{"formula": "ZnO (zinc(II) oxide)", "case": "Ag atom occupying a Zn lattice site, charge +1, spin 1, about Cs symmetry, nucleus: Zn with 4 O at 1.95 to 2.02 Å, 3.42 Å from the atom with the most spin, mean of 3 alike", "xc": "DD-PBE0 on HSE06 geometries", "remark": "the isotropic part lacks core polarization", "⁶⁷Zn isotropic hyperfine interaction A_iso [MHz]": -4.92, "⁶⁷Zn dipolar hyperfine coupling T (A∥ = a_iso + 2T) [MHz]": -0.51}